Simulation summary

PET-OMat-S (machine-learned potential) predicts that TiNi2Pd2Cu3 (space group P4mm) has a lowest Γ-point phonon frequency excluding acoustic modes (imaginary reported as negative) of 119.4 cm-1.
r2SCAN+rVV10 gives triclinic C₁₄H₁₂N₂O₄ (space group P1̄) (remark: doubtful: the cell may not be fully relaxed) a harmonic average of the effective mass of holes over crystal directions of 3.604 m_0.
SG4 gives orthorhombic Nb₂TaVGe₂ (space group Immm) a calculated E_g of 0.00 eV.
HSE06+D3(BJ) gives trigonal SnTaVS₆ (space group P3̄1c) a total magnetic moment per atom of 0.22 μB per atom.
LDA gives FeRhAl2 (space group P4/mmm) a total magnetic moment per atom of 0.10 μB per atom.
HSE06 gives trigonal PbBeZnSe₃ (space group P3m1) an atomic volume of 25.0 Å3/atom.
PET-MAD-S 1.6 (machine-learned potential) gives trigonal Ga₂B₄N₃P₃ (space group P3m1) (remark: doubtful: the cell is unstable against strain in DFT) a C11 of 221.2 GPa, a C12 of 127.2 GPa, a C13 of 4.86 GPa, a C33 of 79.44 GPa and a C44 of -37.90 GPa.
MACE-MPA-0 (machine-learned potential) predicts that Cu2CdGeS2Te2 (space group Ama2) (+0.8% biaxial strain in the (100) plane) has an atomic volume of 24.9 Å3/atom.
PBEsol predicts that Ca3MgZn2N2As2 (space group Pm) has an E_form of -0.80 eV per atom.
MACE-MPA-0 (machine-learned potential) gives rhombohedral NaCdCl₃ (space group R3̄) (remark: without LO-TO splitting) a highest-frequency Γ mode without LO–TO splitting of 215 cm-1.
HSE03 gives hexagonal MnWC₂ (space group P6₃/mmc) (on the lattice of MnWN2) a highest spin moment of any atom of 3.007 μ_B.
LDA gives KInBiH (space group P3m1) a C33 of 21.22 GPa, a C44 of 14.72 GPa, a Poisson's ratio (Voigt–Reuss–Hill average) of 0.244, a longitudinal sound velocity v_l (polycrystalline) of 2.768 km/s, a v_t (polycrystal) of 1.611 km/s and a Debye temperature from elastic wave velocities of 178.0 K.
TM predicts that hexagonal Zr₃PtPdNiGa₃ (space group P6̄2m) (remark: doubtful: it includes the strain energy of another functional's geometry) has an E_form of -0.83 eV per atom.
r²SCAN gives tetragonal La₂Li₃AlGe₄ (space group P4̄m2) (on the lattice of La2Li3AlSn4) an average nearest-neighbor distance ⟨d_NN⟩ of 2.841 Å and a mean radius of the first coordination shell around the germanium site of 2.723 Å.
SevenNet-l3i5 (machine-learned potential) predicts that infinite-layer SrCuO₂ (space group P4/mmm) has an incompressibility of 110 GPa.
PBEsol predicts that orthorhombic Mg₂PdO₃ (space group Immm) (+2.25% shear strain between [100] and [010]) has an electronic density of states near the Fermi level (within about 0.2 eV) of 0.617 states/eV per atom, an E_strained − E_unstrained of 1.241 meV atom⁻¹ and a shear component of the stress tensor of 1.752 GPa.